crystal & symmetry & system & method & remark & result \\
\hline
monoclinic β-Ga$_{2}$O$_{3}$ (C2/m) with 4.17% of the Ga atoms replaced by Ta (1.6×10²¹ cm⁻³) & - & uncharged dopants in a regular array, each next to 6 oxygen atoms, r2SCAN lattice as before doping, SOC ignored & HSE06 on r²SCAN geometries & not checked against measurements & band velocity at E$_{F}$ normalised to the undoped value after correction for band folding by the dopant array 1; unfolded-band spectral weight at k$_{F}$ 96 %; contribution of tantalum orbitals to the band on the Fermi surface (FS) 1.5 %; host band weight on the substitution site before doping (at the Fermi surface) 2.1 % \\
NO overlayer on Ir(111) & - & in-plane cell area 1.03 nm² & r²SCAN+rVV10//rev-vdW-DF2 & lies above a mixture of thinner and denser layers in rev-vdW-DF2 & coverage-averaged adsorption energy at 12.6/nm², per adsorbate, negative when stable -1.92 eV; coverage-averaged adsorption energy at 13.6/nm², per adsorbate, negative when stable -1.77 eV \\
Cu substituting for Ir at the Σ3 (112)[1-10] symmetric tilt grain boundary in CsCl-type IrAl & - & one solute atom per 0.88 nm² & GGA-PBEsol & not checked against measurements & change in Griffith work of interfacial separation per solute atom (Rice-Wang, negative if embrittling), solute at the energetically preferred site on either fracture surface -0.52 eV \\
intermediate in the gas-phase ligand metathesis MoBr$_{4}$ + BH$_{3}$ → MoHBr$_{3}$ + BH$_{2}$Br & - & triplet state, old and new bonds both present & ωB97X-V & - & Mo-Br bond length (bond that breaks during the reaction) 2.75 angstrom; Mo-Br MBO (bond broken on reaction) 0.43; B-H bond length (bond that breaks during the reaction) 1.28 angstrom; B-H MBO (bond broken on reaction) 0.67; Mo–H distance (bond formed in the reaction) 1.94 angstrom; Mo–H Mayer BO (bond made in the reaction) 0.28 \\
amorphous gallium-zinc oxide (1:5 Ga:Zn) & - & Zn atom (neighbours O at 1.92, 1.95, 1.95 and 2.18 Å; nearest metal Zn at 2.84 Å; 3.42 Å from the defect) at an O vacancy (charge +2; the missing O was bonded to 4 Zn; nearest metals Zn at 2.3 Å, Zn at 2.7 Å, Zn at 2.8 Å, Zn at 3.4 Å and Zn at 3.7 Å) & LAK ΔSCF on r²SCAN geometries & not checked against measurements; a learned potential made the glass; without the cell's charged background, about 0.2 eV higher per unit of positive charge & Zn 2p binding energy relative to the average for zinc in the defect-free film -0.13 eV \\
gaseous AlMe2(dmp)⁺ & - & doublet, cation of: (3-dimethylaminopropyl)dimethylaluminium & ωB97X-D3(BJ) & - & largest C–Al–N bond angle 112 ° \\
vacuum-separated Hf$_{0.5}$Zr$_{0.5}$O$_{2}$ (001) slab containing 8 cation layers and constructed from the monoclinic structure (space group P21/c) & - & layer-by-layer Hf/Zr alternation, 2 O per surface exchanged for F (2 F per O) in a 27 Å² cell & r²SCAN+rVV10 & not checked against measurements & surface stress σ$_{s}$ parallel to the 5.11 Å side of the cell (+ tensile, − compressive) -0.59 N/m; surface stress ⊥ 5.11 Å cell edge (+ tensile, − compressive) -0.60 N/m; absolute value of the shear surface stress τ$_{xy}$ with x parallel to the 5.11 Å lattice vector 1.41 N/m \\
4H-silicon carbide & P6$_{3}$mc, No. 186 & interstitial W (W$_\text{i}$), most stable geometry for each charge state & HSE06 hybrid DFT & not checked against measurements & (2+/+) thermodynamic transition level above the valence band edge 1.14 eV; linear pressure coefficient of ε(+2/+1) − E$_{VBM}$ -2 meV/GPa; pressure derivative of the (+2/+1) level depth below the conduction-band minimum 5 meV/GPa \\
bare Ru(0001) & - & reaction HfCpCl3 → C5H4Cl3Hf* + H* (by C-H scission; HfCpCl3 = trichloro(cyclopentadienyl)hafnium), 1.01 nm² cell & optB88-vdW//r²SCAN+rVV10 & r2SCAN+rVV10 missed its lab check on barriers & transition-state level, with the zero of energy at the separated reactants -1.73 eV \\
gas-phase reaction W(NtBu)2(NMe2)2 + HF → W(NtBu)2F(NMe2) + HNMe2 & - & - & transition-state theory on ωB97M-V//PBE0-D3(BJ) & not checked against measurements; the reactants first form a complex; the barrier from the reactants' complex may be much higher & log10 of the effective first-order rate constant in s⁻¹ for 100 Pa of coreactant at 200 °C 4.3; log10 of the effective first-order rate constant in s⁻¹ for 100 Pa of coreactant at 300 °C 3.9; log10 of the effective first-order rate constant in s⁻¹ for 100 Pa of coreactant at 400 °C 3.6 \\
initially pristine α-MoO$_{3}$(010) after substitution of 2 F for each of 0.8 O atoms per nm² & - & reaction O(surface) + 2 HF(g) → 2 F(surface) + H2O(g), surface area of 1.29 nm² per cell & HSE06//r²SCAN+rVV10 & not checked against measurements; the slab may be too thin & average ΔE of reaction over the coverage range from zero to the present coverage 0.26 eV \\
the gas-phase reaction vtms → SiH(CH3)3 + C2H2 & - & vtms: vinyltrimethylsilane, SiC5H12 & ωB97M-V//PBE0-D3(BJ) & this method missed its lab check on main-group barriers & one-step enthalpy of activation, 298 K 371.4 kJ/mol \\
Ga_Al defect near the interface between amorphous Al$_{2}$O$_{3}$ and the amorphous InGaZn$_{4}$O$_{7}$ beneath it & - & z = 0.1 Å into a-InGaZn$_{4}$O$_{7}$ (z = 0 at interface 1), bonding neighbors: 5 O & HISS & one site in one model; shallow levels aren't counted & equilibrium charge state over the entire bandgap of amorphous InGaZn$_{4}$O$_{7}$ 0.00 e \\
O-transfer step from adsorbed MoO$_{2}$ to the Mo(110) surface, MoO$_{2}$* → MoO* + O* & - & - & harmonic transition-state theory on rev-vdW-DF2 & this method missed its lab check on barriers; the saddle has no imaginary mode on a rigid slab; an earlier saddle may be higher & decadic logarithm of the forward rate coefficient in s⁻¹ at 200 °C 10.8; decadic logarithm of the forward rate coefficient in s⁻¹ at 300 °C 11.1; decadic logarithm of the forward rate coefficient in s⁻¹ at 400 °C 11.3; log₁₀(k_−1/s⁻¹), reverse step, per site with θ = 1 for each reacting adsorbate, T = 300 °C 11.0 \\
silicon & - & complex formed by a substitutional Au dopant and interstitial C (Au$_\text{Si}$–C$_\text{i}$), charge 0, spin 3/2, about Cs symmetry, nucleus: Si with 3 Si at 2.38 to 2.39 Å and 1 Au at 2.53 Å, 5.66 Å from the atom with the most spin & PBEsol on HSE06 geometries & a state with opposed spins is lower; the ground state is unsure; not a gapped ground state in this method; rough, as it's sensitive to the k-mesh; the isotropic part lacks core polarization & isotropic part of the ²⁹Si hyperfine tensor -6.27 MHz; ²⁹Si anisotropic hyperfine parameter b (with A∥ = a + 2b) -1.53 MHz \\
(100) face of bare copper & - & ordered monolayer of the carboxylic acid C19H38O2 (R-COOH → RCOO* + ½ H2, R = octadecyl), 3.94 molecules/nm², 1 per cell & optB88-vdW on rev-vdW-DF2 geometries & not checked against measurements; noisy by about 0.05 eV & bare-substrate work function 4.82 eV \\
S at the asymmetric 52.2° grain boundary (3 $\bar{4}$ 0)/(2 $\bar{1}$1 10) (Σ75) in fcc Rh & - & energetically lowest configuration sampled, 3.69 solute atoms per square nanometre & PBEsol + Landauer transport & the same calculation in r2SCAN missed its lab check on pure metals' clean boundaries & impurity-induced excess boundary resistance (resistance × area) 0.111 fΩ m²; area-normalized resistance 0.534 fΩ m²; mean electron reflection probability for incidence from the (3 $\bar{4}$ 0) grain 55.5 %; mean electron reflection probability for incidence from the (2 $\bar{1}$1 10) grain 55.0 %; Landauer conductance per unit cross-sectional area 1.035 ×10¹⁵ S/m² \\
H replacing O in the TiN(001) / a-HfO$_{2}$ / TiN(001) stack with 5.2 O atoms per nm² in excess & - & d = 2.6 Å from the electrode's outermost plane, interface 1, 1 Hf + 1 Ti coordination, 8.6×10¹³ cm^-2 & HSE06 hybrid DFT & one site in one model; the defect moves or rebonds away from this site; not checked against measurements & defect formation energy for electrons exchanged with the electrode Fermi level, with respect to H$_{2}$ and O$_{2}$ molecules 3.07 eV \\
aluminum on gallium's site with extra hydrogen near the interface of amorphous SiO$_{2}$ on amorphous InGaZnO$_{4}$, model 2 & - & distance from interface 1 into the amorphous InGaZnO$_{4}$: 2.3 Å & r2SCAN meta-GGA & one site in one model; not checked against measurements & H binding energy relative to interstitial H 5.0 Å into a-InGaZnO$_{4}$, positive if bound, E$_{F}$ at the VBM of a-InGaZnO$_{4}$ 0.25 eV; H dissociation energy to interstitial H 5.0 Å into a-InGaZnO$_{4}$, E$_{F}$ at mid-gap of a-InGaZnO$_{4}$ 0.25 eV; binding energy versus interstitial H 5.0 Å into amorphous InGaZnO$_{4}$, positive if bound, n-type limit with E$_{F}$ at the a-InGaZnO$_{4}$ CBM 0.25 eV \\
gaseous Nb(OMe) & - & name: methoxoniobium & B2GP-PLYP-D3(BJ)//ωB97X-D3(BJ) & not checked against measurements & vertical IP 6.47 eV; IP_ad 5.97 eV; electron affinity at the fixed neutral geometry 0.57 eV; adiabatic EA 0.61 eV; anion vertical detachment energy 0.63 eV \\
W single atom on a free-standing 1H-MoSe$_{2}$ monolayer with a single O-for-Se substitution in the top Se layer & - & - & RPBE on r²SCAN+rVV10 geometries & not checked against measurements; the top is a crossing of two electronic states; a trap on the path costs more to leave; from below, a trap on the path costs more to leave & top-to-bottom penetration barrier (E$_{b}$) from the as-landed adsorbed state 0.70 eV; ΔE‡ for upward passage through the sheet, relative to the landing site on the lower face 0.08 eV \\
aqueous conversion of [MoOCl2(OH)(H2O)2] (distorted octahedral, doublet) to [MoOCl2(OH)(H2O)] (trigonal bipyramidal, doublet) & - & mass-balanced with liquid-phase water & LC-ωPBE-D3(BJ)/SMD//B3LYP-D4 with no outer waters & not checked against measurements & ΔG° at 25 °C 1.4 kJ/mol \\
polar orthorhombic (Pca21) HfO2 with La on 12.5% of the cation sites and Nb on 12.5% of the cation sites & - & stress-free, one quasi-random Hf24La4Nb4O64 cell, uniform polarization reversal through the tetragonal structure & r²SCAN+rVV10 & - & volume per cation site (TS) 34.68 Å³; calculated E$_{gap}$ (at the transition state) 3.51 eV \\
hydroxylated β-Ga$_{2}$O$_{3}$(010) surface with 5.8 terminal and 5.8 bridging OH groups per nm² & - & S atom (in C2H5S; bonded to C, and to Ga of the surface; accepting an H bond from O) of the adsorbed product of the step OH* + EtSH → SEt* + H2O, 0.73 nm⁻² coverage & PBEsol ΔSCF on r²SCAN+rVV10 geometries & its lab check passed, but had no case like this; the product may have lower forms & E$_{B}$(S 2p3/2) (adsorbate-free surface E$_{vac}$ = 0, calibrated to one experimental line) 166.90 eV \\
gas-phase ion-pair formation e⁻ + Te(OMe)2 → Te(OMe)⁻ + OCH3⁺ (rearranged) + e⁻ & - & - & ωB97M-V//ωB97X-D3(BJ) & not checked against measurements & thermochemical reaction threshold ΔE(0 K) 7.60 eV \\
InGaZnO$_{4}$ with an amorphous structure & - & In atom (bonded to 6 O; 3.92 Å from the defect) at an O vacancy holding two H (charge 0; as two H on metals; the missing O was bonded to 1 Ga and 2 Zn; nearest metals Zn at 1.5 Å, Zn at 2.7 Å, Zn at 2.8 Å, Zn at 3.5 Å and Ga at 3.5 Å) & HSE06 on r²SCAN geometries & such values missed their lab check, which had only other elements; a learned potential made the glass; the structure isn't a minimum in HSE06; includes a lasting rearrangement of the glass & indium-115 quadrupolar coupling C_Q 275 MHz \\
tetragonal rutile tin dioxide & - & Mo-on-Sn substitution (MoSn), defect charge +2, conc. 1E20 cm-3, w/o free-carrier scattering, directional avg. & r²SCAN + T-matrix and Boltzmann transport & this method missed its lab check on dopants that give free carriers; the defect's scattering is probably a little low; the change in the bonds probably reaches beyond the atoms calculated & lattice thermal conductivity at 300 K with defect scattering from force-constant changes only 33.7 W m-1 K-1 \\
V_O defect in amorphous In-Ga-Zn oxide, In/Ga/Zn = 2/1/2 & - & average over sites & HISS + transition-state theory with r²SCAN prefactors & a learned potential made the glass; not checked against measurements & lg(k/s⁻¹) of lowest-barrier vacancy hopping at 100 °C in charge state +2 4.2; lg(k/s⁻¹) of lowest-barrier vacancy hopping at 250 °C in charge state +2 6.8; lg(k/s⁻¹) of lowest-barrier vacancy hopping at 400 °C in charge state +2 8.2 \\
bare Ta(110) & - & etch step HF(g) → F (on 3 Ta) + H (on 3 Ta) (HF breaking its H-F bond), 1.23 nm² cell & r²SCAN+rVV10 & not checked against measurements & pre-reaction adsorption energy, negative for a bound state -0.42 eV; ΔE$_{rxn}$ (separated reactants → product) -3.31 eV \\
gas-phase reaction [V(iPr)4]2 → 2 V(iPr)4 & - & - & ωB97M-V//PBE0-D3(BJ) & not checked against measurements; spin-contaminated; a ground state's spin is unsure; the dimer is a loose pair & ΔH$_{diss}$(298 K) 18.0 kJ/mol; G(products) − G(reactants) at 298 K and 1 bar -38 kJ/mol; G(products) − G(reactants) at 500 K and 1 bar -79 kJ/mol; G(products) − G(reactants) at 700 K and 1 bar -121 kJ/mol \\
zinc-blende GaAs & F-43m & Sn on As's site, charge -1, no free-carrier scattering, 1e20 defects/cm³ & PBEsol (partly with r²SCAN force constants) + T-matrix and Boltzmann transport & the same calculation in r2SCAN missed its lab check on dopants that give free carriers; the defect's scattering is probably a little low & average defect scattering rate of 0.5 THz phonons from the force-constant difference alone 0.012 ns⁻¹; average defect scattering rate of 1 THz phonons from the force-constant difference alone 0.27 ns⁻¹; average defect scattering rate of 1.5 THz phonons from the force-constant difference alone 4.3 ns⁻¹; average defect scattering rate of 2 THz phonons from the force-constant difference alone 55 ns⁻¹; average defect scattering rate of 3 THz phonons from the force-constant difference alone 35 ns⁻¹; average defect scattering rate of 4 THz phonons from the force-constant difference alone 0.96 ns⁻¹ \\
a-In–Ga–Zn–O with cation ratio In:Ga:Zn = 3:1:1 & - & O atom (neighbours Ga at 1.86 Å (which has 4 O), In at 2.12 Å (5 O), In at 2.37 Å (6 O); 2.2 Å from the defect) at an O vacancy (charge +2; the missing O was bonded to 2 In and 1 Ga; nearest metals Ga at 1.9 Å, In at 2.2 Å, In at 2.2 Å, In at 3.4 Å and In at 3.8 Å), spectrum broadened by 1 eV, photon energies calibrated using the experimental ZnO peak & r²SCAN with a full core hole & such values missed their lab check; a learned potential made the glass; includes a lasting rearrangement of the glass & O K-edge absorption onset at a cross section of 0.25 Mb 531.34 eV; absorption-weighted mean photon energy ⟨E⟩ at the O K edge from 528 to 548 eV 538.32 eV; O K-edge XAS peak position (1st of 3 peaks) 533.3 eV; O K-edge absorption peak energy (2nd of 3 peaks) 542.6 eV; O K-edge absorption peak energy (3rd of 3 peaks) 546.3 eV \\